DFT results

[rev-vdW-DF2] ligand dissociation AlH(acac)* → acac* + AlH* on the (111) facet of Pt, acac: acetylacetonate (remark: DFT didn't follow the whole path): Al–O distance in the transition state, breaking bond = 2.63 Å, ν_imag of the transition state (magnitude, slab frozen) = 115 1/cm, Bader charge on the adsorbate in the transition state (net) = 1.13 e, ZPE correction to the forward barrier = -0.06 eV